At the transition-state theory on rev-vdW-DF2//r²SCAN+rVV10 level, MoO2Cl2 adsorbed on a full inhibitor layer of bis(dimethylamino)dimethylsilane (bound by SiMe2(NMe2)2 + H* → SiC4H12N* + C2H7N; 2.0 per nm²), less one molecule per cell, on β-Si3N4(0001) with 6.0 OH and 6.0 NH per nm² (1.50 nm² cell, gas at 10 Pa) (remark: not checked against measurements; the slab has a lower form; with estimated vibrations) shows a log10 θeq of the intact molecule at 400 °C, neglecting reactions of -7.3.
According to r²SCAN+rVV10, the reaction Zr* + F* + Si(CH3)3(OCH3)(g) → Zr(OCH3)* + SiF(CH3)3(g) at the added Zr atom (originally bonded to 6 F) on β-ZrF4(100) + 1 ZrF4 unit (surface area of 1.54 nm² per cell) (remark: not checked against measurements; a state may be metastable) has a ΔE_rxn for the ligand-uptake step of -0.51 eV.
According to scalar-relativistic r²SCAN, the Cd–Ir pair (neutral atoms, isolated) (positive sign corresponds to δ+ on Ir, lowest electronic state obtained) has a dipole moment μ at an interatomic distance of 0.4 Å of 0.58 D, a dipole moment μ at an interatomic distance of 0.45 Å of 1.10 D, a dipole moment μ at an interatomic distance of 0.5 Å of 1.74 D, a dipole moment μ at an interatomic distance of 0.6 Å of 0.61 D, a dipole moment μ at an interatomic distance of 0.7 Å of 1.39 D and a dipole moment μ at an interatomic distance of 0.8 Å of 1.49 D.
At the LDA level, B1-phase AlN with B occupying 6.25% of cation sites (0 GPa, Al45B3N48 quasirandom supercell, single configuration) (remark: the same calculation in r2SCAN+rVV10 missed its lab check) shows a total energy difference with respect to the wurtzite phase of 266.6 meV per formula unit.
At the harmonic transition-state theory on r²SCAN+rVV10//rev-vdW-DF2 level, the elementary step *SiI3N(C(CH3)(NCH3))(CH3) → *SiI2N(C(CH3)(NCH3))(CH3) + *I over IrSi(011) (Si-terminated, cell with b < a < c) (remark: the same calculation in rev-vdW-DF2 missed its lab check on barriers) shows a log₁₀(k_−1/s⁻¹), reverse step, per site with θ = 1 for each reacting adsorbate, T = 300 °C of -11.6 and a common logarithm of the reaction probability per molecule striking the surface from the gas at 300 °C of 0.0.
According to LAK, CaPdSi (P2_1/c, monoclinic) (DFT-r2SCAN optimised structure, b0 < a0 < c0) has a ρ×λ figure of merit (constant mean free path, from the isotropic average of the conductivity tensor) of 27.1 ×10⁻¹⁶ Ω m².
At the HSE06 ΔSCF on r²SCAN+rVV10 geometries level, a C atom (in C4H10AlO; bonded to 3 H and C; one of 2 alike) of reacted AlMe2(OiPr) (split into C4H10AlO (on Al and O) and CH3 (on Al)) on bare α-Al2O3(0001) (coverage 0.73 per nm²) (remark: not checked against measurements; other products may be lower) shows a C 1s core-level shift with respect to C bound to 3 H and one C in gas-phase dimethylaluminum isopropoxide (DMAI) of -0.20 eV.
At the r²SCAN+rVV10 level, the reaction TiCl4 → TiCl3* + Cl* (dissociative adsorption) on clean (111) surface of Rh (A = 0.99 nm² per surface cell) (remark: this method missed its lab check on barriers; r2SCAN+rVV10's magnetism here may be an artefact) shows an activation energy from the adsorbed state of 0.19 eV, a relative energy of the transition state (zero = separated reactants) of -2.77 eV, a backward reaction barrier of 0.23 eV and an Ea,overall (largest energy increase from any state to a later one) of 0.19 eV.
At the r²SCAN level, an O atom (bonded to 4 In at 2.15 to 2.42 Å) in amorphous 10:1:1 indium-gallium-zinc oxide (melt-quench model no. 1, without defects) (remark: such values missed their lab check; a learned potential made the glass) shows a ¹⁷O C_Q of -3.41 MHz and an electric field gradient asymmetry parameter of 0.82.
According to optB86b-vdW on r²SCAN geometries, Cu migration by the vacancy mechanism in Nb (Im-3m) (on Nb's site, paired with a vacancy of Nb) (remark: the same calculation in r2SCAN missed its lab check on differences between solutes) has an Ea for diffusion, equilibrium cv of 3.51 eV and a Q at fixed vacancy concentration of 0.71 eV.
At the PBEsol (partly with r²SCAN force constants) + T-matrix and Boltzmann transport level, F on O's site in MgO (Fm-3m) (charge +1, no free-carrier scattering, 1e20 defects/cm³) (remark: the same calculation in r2SCAN missed its lab check on dopants that give free carriers) shows a mean phonon-defect scattering rate τ⁻¹ at 2 THz from the mass perturbation VM alone of 0.0014 ns⁻¹, a mean phonon-defect scattering rate τ⁻¹ at 3 THz from the mass perturbation VM alone of 0.0069 ns⁻¹, a mean phonon-defect scattering rate τ⁻¹ at 4 THz from the mass perturbation VM alone of 0.022 ns⁻¹, a mean phonon-defect scattering rate τ⁻¹ at 6 THz from the mass perturbation VM alone of 0.10 ns⁻¹, a mean phonon-defect scattering rate τ⁻¹ at 8 THz from the mass perturbation VM alone of 0.18 ns⁻¹ and a mean phonon-defect scattering rate τ⁻¹ at 12 THz from the mass perturbation VM alone of 10 ns⁻¹.
According to r²SCAN+rVV10//rev-vdW-DF2, RuF5(a) → RuF4(a) + F(a) on the (110) face of CsCl-prototype RuSi terminated by both Ru and Si (remark: this method puts whole depositions too far uphill) has a ΔE of reaction with adsorbates at infinite separation of -0.25 eV.
According to rev-vdW-DF2, the reaction CHCHC(CHC)CHCH* + O* → CHCHC(CHC)CHC* + OH* on Ni(111) has a dTS(C-H), breaking bond of 1.44 Å, a transition-state H–O distance for the bond being formed of 1.30 Å, an absolute value of the transition-state imaginary frequency, frozen slab of 1614 cm^-1, a Q_ads^TS (Bader, net) of -1.93 e and a ZPE correction to the forward barrier of -0.12 eV.
At the r²SCAN level, a vacant O site with nitrogen introduced, located close to where amorphous Al2O3 meets the (001) face of bixbyite In2O3 (in the bixbyite In2O3 region, d = 0.0 Å from interface 1) (remark: one site in one model; not checked against measurements) shows a reaction energy ΔE for passivation with a reservoir of N2 molecules and the Fermi level in the middle of the bixbyite In2O3 band gap (exothermic if ΔE < 0) of 1.73 eV and a passivation reaction energy (negative if exothermic) from NH3, releasing 3/2 H2 (Fermi level at mid-gap of bixbyite In2O3) of 2.72 eV.
According to GGA-PBEsol, wurtzite AlN with Ca on 8.33% of the cation sites and Hf on 8.33% of the cation sites ((0001) film at +2% biaxial strain, one quasi-random Al40Ca4Hf4N48 cell) (remark: not checked against measurements) has a lattice parameter a of 3.275 Å and a unit-cell dimension along the c axis of 4.951 Å.
According to HSE06 on r²SCAN+rVV10 geometries, wurtzite-type AlN doped with beryllium on 2.08% of the cation sites and oxygen on 2.08% of the anion sites (unstressed, one Al47BeN47O SQS, +P to −P along the lowest unconstrained path located, 48 f.u. switched) has a theoretical band gap (at the transition state) of 5.1 eV.
According to transition-state theory with Eckart tunneling on CCSD(T)//ωB97X-D3(BJ) (ωB97X-V for some structures), MoOF4 + AlH(CH3)2 → MoH(O)F3 + Al(CH3)2F (gas-phase ligand exchange) (remark: not checked against measurements; in ωB97M-V at 300 °C it's limited by collisions, so only an upper bound; overstated, as the saddle lies below the reactants; its basis overbinds saddles with such heavy atoms, so the barrier is probably too low) has a log10 of the bimolecular rate constant in cm³/(molecule·s) at 100 °C (high-pressure limit) of -9.5, a log10 of the bimolecular rate constant in cm³/(molecule·s) at 200 °C (high-pressure limit) of -9.4, a log10 of the bimolecular rate constant in cm³/(molecule·s) at 300 °C (high-pressure limit) of -9.4 and a log10 of the bimolecular rate constant in cm³/(molecule·s) at 400 °C (high-pressure limit) of -9.4.
At the r²SCAN level, an interstitial F atom in cubic diamond (C) (q = +1) (remark: rough, as an atom is too loosely held to be harmonic) shows a longitudinal force constant ΦL(F–C) for the 2 C atoms nearest to F of 27.6 eV/Å² and a radial force constant per pair for the 3rd to 4th shortest F–C distances of 15.9 eV/Å².
According to r²SCAN with HSE06 band edges, C at the Al position in CuAu-ordered GaAlAs2 (chemically ordered alloy) (remark: such peaks were too low in GaN; this method missed its lab check on levels) has an emission peak energy for radiative hole capture in charge state 0 of 1.09 eV.
At the HSE06 + one-dimensional multiphonon theory level, P at the Si position paired with an interstitial H atom in 4H-SiC (at the h site of Si, total magnetic moment 1 μ_B for q = +1 and 0 μ_B for q = 0, metastable configuration for q = 0) (remark: one charge is never the lowest (negative U); from an extrapolated curve; other routes probably dominate; such values missed their lab check badly, and real capture can be far faster) shows a direct nonradiative multiphonon electron capture cross section at T = 300 K, initial charge state +1 of 3e-20 cm², a direct nonradiative multiphonon electron capture cross section at T = 150 K, initial charge state +1 of 2.1e-20 cm², a direct nonradiative multiphonon electron capture cross section at T = 450 K, initial charge state +1 of 7.7e-20 cm², a direct multiphonon electron capture coefficient at 300 K for the defect in charge state +1 of 6e-13 cm³/s and an activation energy of the electron capture cross-section near 300 K, charge state +1 of 0.04 eV.
According to HSE06, interstitial oxygen in amorphous gallium zinc oxide (Ga:Zn = 1:1) (where the defect of charge 0 is a peroxide species, first O coordinated to Ga at 1.91 Å and Zn at 2.00 Å, second to Ga at 1.89 Å and Zn at 2.32 Å, EF at the bottom of the conduction band, with respect to 1/2 O2) (remark: a learned potential made the glass; not checked against measurements, and a related check on crystals missed; one site in one model) has a ΔEf (charge 0) of 0.94 eV and a ΔEf (charge -2) of -2.02 eV.
At the RPBE level, a (31-44) twin boundary in hcp ruthenium (remark: not checked against measurements) shows a W_sep of 3.83 J/m^2.
According to PBEsol on HSE06 geometries, Nb on Hf's site in monoclinic HfO2 (P21/c) (charge -1, spin 1, about C1 symmetry, nucleus: Hf with 7 O at 2.04 to 2.27 Å, 3.41 Å from the atom with the most spin, mean of 2 alike) (remark: hardly checked against measurements for such a metal; the isotropic part lacks core polarization) has an isotropic component of the ¹⁷⁷Hf hyperfine tensor of 7.05 MHz and a ¹⁷⁷Hf anisotropic hyperfine parameter b (A∥ = a + 2b) of -0.14 MHz.
According to r²SCAN with semicore states, an In atom (bonded to 6 O at 2.07 to 2.59 Å) in amorphous In-Ga-O with In:Ga = 1:1 (melt-quench model no. 2, without defects) (remark: such values missed their lab check, which had only other elements; a learned potential made the glass) has a ¹¹⁵In NMR quadrupolar coupling parameter C_Q of -269 MHz.
According to r²SCAN, the 12 non-hydroxyl O atoms (those within 4 Å of the defect) at interstitial H (charge +1; as a hydroxyl; nearest metals In at 2.6 Å, Ga at 2.6 Å, In at 2.6 Å, Ga at 2.6 Å and In at 2.9 Å) in amorphous In-Ga-Zn oxide (In:Ga:Zn = 2:1:1) (remark: not checked against measurements; a learned potential made the glass; includes a lasting rearrangement of the glass; without the cell's charged background, about 0.2 eV higher per unit of positive charge) has a mean initial-state ΔEB(O 1s) relative to the same atoms with no defect of -0.03 eV.
At the r²SCAN level, Si dangling bond with two Si and one O back bonds near the interface of Si(001) with an Al2O3/SiO2 stack (0.6 Å into the Si from interface 1, the upper (001) face of Si against SiO2, Fermi level at the VBM of Si, against H2 molecules) (remark: one site in one model; not checked against measurements) shows a formation energy relative to the H-passivated site (q = +1) of 1.39 eV, a formation energy relative to the H-passivated site (q = 0) of 1.32 eV and a formation energy relative to the H-passivated site (q = -1) of 2.18 eV.
According to PBE0-D3(BJ)//ωB97X-D3(BJ), the gas-phase dissociative electron attachment e⁻ + ZrCl3(StBu) → ZrCl2(StBu)⁻ (rearranged) + Cl (remark: not checked against measurements; a ground state's spin is unsure) has a thermodynamic threshold energy at 0 K of 3.55 eV.
According to GGA-PBEsol, the Σ37 (743)[-111] symmetric tilt grain boundary in diamond-cubic Si (remark: from thin grains and few k-points, so it can be tenths of an eV off; may depend on the cell's size) has a highest filled level measured from the bulk valence band maximum of -0.11 eV and a lowest unoccupied state relative to the bulk CB minimum of 0.13 eV.
According to RPBE at r²SCAN's lattice, an interstitial H atom paired with an O interstitial in HfZrO4 (Pc, monoclinic) (polar orthorhombic phase, Hf and Zr in alternate (001) planes, charge -1, at a 3-fold site of O, C1 symmetry, local vibrational mode: the highest of 3 found about its light atoms, mainly a stretch of O-H) (remark: further local modes may be missing; rough, as the stretch pulls hard on its neighbours) has a harmonic vibrational wavenumber of 3116 cm^-1.
At the PBE0-D3(BJ)//ωB97X-D3(BJ) level, the electron-induced heterolysis AlH2(SiH3) → AlH2⁺ + SiH3⁻ in the gas phase (remark: not checked against measurements) shows a thermodynamic threshold energy at 0 K of 8.76 eV.
At the TASK level, missing O atom with H added, near the boundary of amorphous HfO2 on amorphous InGaZn4O7 (0.6 Å from interface 1 on the amorphous InGaZn4O7 side) (remark: one site in one model; shallow levels aren't counted; the passivant doesn't stay bonded at the defect; a nearby site is lower; a lower state of another sort isn't counted; includes a wider rearrangement of the stack; its depth differs with its charge) shows a stable charge state at the VBM of amorphous InGaZn4O7 of 3 e and a stable defect charge for the Fermi level at the bottom of the conduction band of amorphous InGaZn4O7 of 1 e.
At the GGA-PBEsol level, Yb-doped m-HfO2 (P21/c), 18.8 cat% Yb, with 4.69% compensating O vacancies (0 GPa, Hf26Yb6O61 quasirandom supercell, single configuration) shows a mean static dielectric constant at fixed strain of 17.2, a lowest principal static dielectric constant at constant strain of 15.2, an intermediate principal value of the clamped static dielectric tensor of 17.6 and an ε_max^S (static, largest principal value) of 18.7.